a tetragonal BaCrO4(110) slab [I41/amd] (slab thickness = 8.3 Å) was studied in HSE06, where its theoretical smallest direct gap equals 4.018 eV. When bulk BaCrO4 (Pnma) is measured, the band gap is 2.63 eV.
Within r2SCAN+D3(BJ), a sheet of Hf3SSe2Te3 [R3] (2 layers) is found to have a theoretical smallest direct gap of 0.923 eV.
an orthorhombic CaPb4S5(001) slab [Immm] (slab thickness = 10.4 Å) was studied in HSE06, where its theoretical smallest direct gap equals 1.321 eV.
The (11-20) surface of Na4AgI5 [R-3m] (6.7 Å film) was studied in HSE12, where its theoretical smallest direct gap equals 3.639 eV.
orthorhombic Ca2CdSb2 [Cmc21] was studied in r²SCAN, where its theoretical smallest direct gap equals 1.032 eV.
A 2D form of rhombohedral Cl3Co [R-3] (2 layers thick) was studied in HSE12s, where its theoretical smallest direct gap equals 3.784 eV.
Within LDA, a tetragonal BrCl6Cs2Cu(100) slab [I4/mmm] (slab thickness = 15.0 Å) is found to have a theoretical smallest direct gap of 0.561 eV.
a monoclinic La4N2O3(010) slab [C2/m] (slab thickness = 7.3 Å) was studied in HSE06, where its theoretical smallest direct gap equals 2.325 eV.
a monoclinic Be2Se3Zn(010) slab [Cc] (slab thickness = 5.6 Å) was studied in PBEsol, where its theoretical smallest direct gap equals 2.063 eV.
The (010) surface of CsAsH [C2/m] (8.5 Å film) was studied in HSE06, where its theoretical smallest direct gap equals 0.533 eV.
Within HSE06, a monoclinic BaO5Sr4(010) slab [C2/m] (slab thickness = 5.5 Å) is found to have a theoretical smallest direct gap of 2.120 eV.
The (001) surface of Rb2SrSnTe4 [I-42m] (19.9 Å film) was studied in SCAN+rVV10, where its theoretical smallest direct gap equals 1.312 eV.
a Ruddlesden-Popper Ba2O4Sn(100) slab (slab thickness = 8.3 Å) was studied in HSE06, where its theoretical smallest direct gap equals 3.668 eV.
Within HSE06+D3, a sheet of Sr2ZnO2I2 [I4/mmm] (3 layers) is found to have a theoretical smallest direct gap of 4.100 eV.
Within HSE06, GaBN2 [P3m1] is found to have a theoretical smallest direct gap of 4.906 eV.
Within HISS, a tetragonal AgCl7Cs2(010) slab [I4/mmm] (slab thickness = 15.1 Å) is found to have a theoretical smallest direct gap of 2.201 eV.
Within HISS, the (100) surface of Hf2NiSi2 [P4/mbm] (6.1 Å film) (remark: doubtful: the gap is so narrow that the bands may be crossed or inverted) is found to have a theoretical smallest direct gap of 0.309 eV.
Within LDA, a tetragonal MgN2Zr(110) slab [I41/amd] (slab thickness = 4.7 Å) (remark: doubtful: the gap is so narrow that the bands may be crossed or inverted) is found to have a theoretical smallest direct gap of 0.324 eV.
Within HSEsol, the (100) surface of LaSeO3F [P-1] (9.2 Å film) is found to have a theoretical smallest direct gap of 5.882 eV.
The (001) surface of BaTeS3 [Pnma] (22.0 Å film) was studied in PBEsol, where its theoretical smallest direct gap equals 1.940 eV.
Al2CS [I-42d] was studied in HISS, where its theoretical smallest direct gap equals 2.979 eV and its hole mass (harmonic mean over directions) equals 0.510 m_e.
Within HLE16, a sheet of α-MgCl2 [R-3m] (2 layers) is found to have a theoretical smallest direct gap of 7.565 eV. In experiments on bulk MgCl2 (R-3m), the band gap is 9.2 eV.
a monoclinic N2S2SeY4(010) slab [C2/m] (slab thickness = 3.8 Å) was studied in r²SCAN, where its theoretical smallest direct gap equals 2.654 eV.
an orthorhombic KCO2H(010) slab [Cmcm] (slab thickness = 10.2 Å) was studied in HSE06, where its theoretical smallest direct gap equals 5.869 eV.